At the optB86b-vdW level, Fe2HfSi2 (010) in Pbcm (13.9 Å film) shows an E_vac − EF of 4.35 eV.

According to r²SCAN+D3(BJ), LaIr2GaGe (100) in P4/nmm (8.4 Å film) has an E_vac − EF of 3.83 eV.

At the r²SCAN level, the (001) surface of Zr3Au2Zn4 in C2/m (21.0 Å film) shows an E_vac − EF of 4.20 eV.

At the GGA-PBEsol level, MgTi (101) in P4/nmm (8.2 Å film) shows an E_vac − EF of 3.64 eV.

At the HSE06 level, Ca2Pt2Pd2P3 (100) in I-4m2 (8.2 Å film) shows an E_vac − EF of 4.18 eV.

According to HSE06, Sc5GeTe4 (100) in I4/m (9.1 Å film) has an E_vac − EF of 3.17 eV.

According to optB86b-vdW, Ta4Ir (100) in I4/m (10.7 Å film) has an E_vac − EF of 4.04 eV.

At the r²SCAN level, Hf3TiIn (010) in Cmcm (11.3 Å film) shows an E_vac − EF of 4.20 eV.

According to HISS, a (10-10)-cut slab of Hf3RhCo2Al3 (about 12 Å thick (on the ordered crystal's own axes)) has an E_vac − EF of 4.10 eV.

According to HSE06, the (001) surface of VW2 in I4/mmm (9.2 Å film) has an E_vac − EF of 4.37 eV.

At the HSE06 level, VIr2Al8 (001) in Immm (5.5 Å film) shows an E_vac − EF of 4.50 eV.

According to OFR2, a (111)-cut slab of PdIn2 (about 7 Å thick, with Al for the outermost In) has an E_vac − EF of 4.09 eV.

At the MS-B86bl level, PtPdSi4 (11-20) in R-3m (6.1 Å film) shows an E_vac − EF of 4.92 eV.

At the GGA-PBEsol level, Sc2PdAu (110) in P4/mmm (7.0 Å film) shows an E_vac − EF of 3.52 eV.

According to LDA, the (010) surface of Ag2AsS3 in Imm2 (11.4 Å film) has an E_vac − EF of 5.67 eV.

According to GGA-PBEsol, Sc4Bi2O (100) in I4/mmm (6.4 Å film) has an E_vac − EF of 3.37 eV.

According to HSE12s, the (110) surface of CoPdNi2 in P4/mmm (7.3 Å film) (remark: doubtful: the cells may be in different spin or electronic states, so their differences needn't come from the stated change) has an E_vac − EF of 4.24 eV.

At the vdW-DF2 level, a (100) film of SrPd2InSn (about 9 Å thick (on the ordered crystal's own axes), with Pb for the outermost Sn) shows an E_vac − EF of 4.02 eV.

At the TM level, NbW2Si6 (110) in I4/mmm (9.1 Å film) shows an E_vac − EF of 4.26 eV.

At the TM level, Hf2O (010) in Pnnm (8.5 Å film) shows an E_vac − EF of 4.03 eV.

According to GGA-PBEsol, a (100)-cut slab of Ru5Rh (about 12 Å thick ({10-11} on the underlying hexagonal axes), with Ni for the outermost Ru) has an E_vac − EF of 5.07 eV.

According to GGA-PBEsol, the (10-10) surface of Mg6RhAg2 in P-3m1 (8.0 Å film) has an E_vac − EF of 3.75 eV.

At the r²SCAN+SOC level, Hf6VAs2 (10-10) in P-62m (19.1 Å film) shows an E_vac − EF of 3.68 eV.

According to optB88-vdW, the (110) surface of Hf3MoRu2 in P4/mmm (9.1 Å film) has an E_vac − EF of 4.72 eV.